Calculated properties

Formula, Space group, Case, Method, Remark, Result
FeB-type TiSi, Pnma, "+1% biaxial strain in the (001) plane, other dimensions held", hybrid DFT (HSE06), -, wavenumber of the lowest-lying optical phonon at the Brillouin zone centre (negative if imaginary) 175.2 cm⁻¹
Ba4SeS2Te, Pmmm, +1.5% [001] uniaxial strain, DFT-PBEsol, -, "wavenumber of the lowest-lying optical phonon at the Brillouin zone centre (negative if imaginary) 38.28 cm⁻¹; orientationally averaged electronic relative permittivity ε_r,∞ 5.464; static refractive index n(0) averaged over directions 2.338"
ZnV2N4, Fd-3m, -, DFT (r2SCAN), -, wavenumber of the lowest-lying optical phonon at the Brillouin zone centre (negative if imaginary) -401.8 cm⁻¹
Sn2TaSe4Te2, C2/m, "(001) plane strained biaxially by +1%, remaining dimensions unchanged", rVV10, -, wavenumber of the lowest-lying optical phonon at the Brillouin zone centre (negative if imaginary) -78.73 cm⁻¹
AsOF, P21, -, DFT (LDA), doubtful: it relaxed to a cell whose proportions differ from the given one's by over 8%, wavenumber of the lowest-lying optical phonon at the Brillouin zone centre (negative if imaginary) 80.78 cm⁻¹
CdZn2O3, P31m, -, DFT-PBEsol, -, wavenumber of the lowest-lying optical phonon at the Brillouin zone centre (negative if imaginary) 71.17 cm⁻¹; average κ_L at 300 K 9.645 W m-1 K-1; phonon thermal conductivity perpendicular to the c-axis at 300 K 9.876 W m-1 K-1; lattice thermal conductivity in the c direction at 300 K 9.183 W m-1 K-1; orientation-averaged phonon thermal conductivity at 300 K for isotopically pure material 10.04 W m-1 K-1
HfN, P-62m, -, SevenNet-0 (machine-learned potential), -, wavenumber of the lowest-lying optical phonon at the Brillouin zone centre (negative if imaginary) 80.24 cm⁻¹
Hf2RhNi, P4/mmm, -, optB86b-vdW, -, wavenumber of the lowest-lying optical phonon at the Brillouin zone centre (negative if imaginary) 78.02 cm⁻¹